Simulation summary

HSE06 hybrid DFT gives a thin (010)-oriented layer of Al5P3As2 (slab thickness ca. 8 Å, Miller indices {110} referred to the underlying cubic lattice) a calculated direct gap Eg,dir of 2.147 eV.
r2SCAN meta-GGA gives Rh2CeGe2 (100) in No. 139 (film 4.1 angstroms in thickness) an electronic DOS in a window of about ±0.2 eV centered on the Fermi energy of 1.210 states/eV per atom.
MACE-MPA-0 (machine-learned potential) gives a neutral Fe-site vacancy (V_Fe) in Pd3Fe in No. 139 (in the iron-rich limit, using a cell of 32 atoms) a formation enthalpy of 1.67 eV.
DFT (PBEsol) gives a substitutional S impurity at the O site (S_O) (4-fold site) in orthorhombic InLaO3 (1/24 substitution) a calculated largest energy gap near the Fermi level of 2.562 eV and a calculated E_gap (HOMO-LUMO) of 2.562 eV.
r2SCAN meta-GGA predicts that a substitutional Mg impurity at the Ca site (Mg_Ca) (17-fold site) in CaSi3 in No. 139 (1/16 substitution) has a ΔE_sub of 1.96 eV.
DFT-LDA gives Zr5CaN6 (010) in No. 12 (film 14.6 angstroms in thickness) a calculated band gap of 0.00 eV.
r2SCAN meta-GGA gives Ag2Te2S (010) in No. 12 (film 4.2 angstroms in thickness) a specific surface energy of 0.27 J m-2.
HSE12s predicts that a neutral Ca-on-Pt antisite (Ca_Pt) (13-fold site) in Pt7CaBa2B2 in No. 12 (36 atoms per supercell) has an electronic DOS in a window of about ±0.4 eV centered on the Fermi energy of 0.238 states/eV per atom.
r²SCAN+SOC predicts that a substitutional W impurity at the Rh site (W_Rh) in RhTi2 in No. 139 (1/9 substitution) has an electronic DOS in a window of about ±0.4 eV centered on the Fermi energy of 0.802 states/eV per atom.
PET-OMat-S (machine-learned potential) gives a neutral Au vacancy (8-fold site) in Mg4Au3Cu in R-3m (32-atom cell, from the pure elements) a formation enthalpy of 1.12 eV.
DFT (PBEsol) gives a neutral Mn-on-Cu antisite (Mn_Cu) in CuRh9Mn2 in No. 123 (48 atoms per supercell) an electronic DOS in a window of about ±0.4 eV centered on the Fermi energy of 1.214 states/eV per atom, a spin polarisation near the Fermi level of 28.81 % and a largest atomic spin magnetic moment of 2.579 Bohr magnetons.
DFT-LDA gives a neutral O-site vacancy (V_O) (next to 2 Mg, 1 Sn and 1 Zn) in Sn2ZnMg3O8 in No. 44 (relative to the pure elements, supercell of 28 atoms) (remark: doubtful: it includes the strain energy of another functional's geometry) a formation enthalpy of 4.84 eV.